Computed values

| Crystal | Symmetry | Case | Method | Electron-phonon resistivity at 300 K [uOhm cm] |
|---|---|---|---|---|
| RhTa | P2₁/m | - | DFT (PBEsol) | 20 |
| AuInNiSn | P3m1 | under biaxial strain of -0.75% in the (11-20) plane | r2SCAN meta-GGA | 8 |
| CuLa₂PdZn₄ | Amm2 | - | r2SCAN meta-GGA | 46 |
| PdSi₂YZn | I-4m2 | - | DFT (PBEsol) | 12 |